First-principles data

* isolated slab with 8 metal-atom layers built from bulk ferroelectric Pca21 ZrO2 in the (101) orientation, polarization along c, HCl adsorbed on both sides, 3 per side per 37 Å² surface cell: r2SCAN+rVV10 (remark: not checked against measurements; includes the effect of the field from its faces' net charge; it may have no barrier to the lower form; only metastable) energy above the lowest structure found for this film 113 meV per cation